First-principles data

trigonal PuNaCsCl₆ (P3̄1c)
functional: r2SCAN+rVV10
volume: 35.5 Å³ per atom